Computed values

We ran DFT (LDA) on Cl2V (C2/m) (-1% biaxial strain parallel to (001)) and found that its me* is 1.55 m₀.
When ordered MgTe0.25S0.25Se0.5 (Pm) is calculated with MACE-MPA-0 (machine-learned potential), the ΔHf is -1.18 eV per atom.
We ran vdW-DF-C09 on Sc2Se3 (R-3m) and found that its mean atomic volume is 23.5 Å³/atom.
When ordered GaTe0.5Se0.5 (Cm) is calculated with PET-OMat-S+D3(BJ) (machine-learned potential), the K0 is 27 GPa.
We ran PBEsol+SOC on Ir7Pt (Cmmm) (+2.4% biaxial strain in the (010) plane) and found that its density of states within about 0.2 eV of the Fermi energy is 1.142 states/eV per atom.
When ordered Ta0.2Nb0.8N (P-6m2) is calculated with DFT (PBE), the ΔHf is -1.17 eV per atom.
We ran DFT (r2SCAN) on Hf2O9Sr3Zr (P4/mmm) (-1.5% biaxial strain parallel to (001)) and found that its calculated minimum direct band gap is 4.388 eV.
We ran DFT (PBE) on AgAl2Ta (I4/mmm) (cell parameters taken from TaNiAl2) and found that its average distance from each atom to its closest neighbor is 2.750 Å and its average Ag-site bond length (12 nearest neighbors) is 2.760 Å.
We ran HSE03 on ordered Mg0.4Zn0.6O (Imm2) and found that its calculated E_gap is 2.88 eV. Measurements on Mg0.4Zn0.6O (alloy, wurtzite, P63mc) find an optical gap of 4.35 eV (film, 298 K, direct-gap plot, excitonic edge, barrier layer, optical transmittance).
We ran DFT (PBEsol) on ordered Sc0.5Ga0.5N (P4/mmm) (cell parameters taken from ScInN2) (remark: doubtful) and found that its density of states within about 0.2 eV of the Fermi energy is 0.065 states/eV per atom.
When Cd2HgS2Se (P3m1) is calculated with PBE+D3(BJ), the ΔHf is -0.48 eV per atom.
When Al3As2Sb (P3m1) is calculated with PBE+D3(BJ), the mean atomic volume is 24.8 Å³/atom.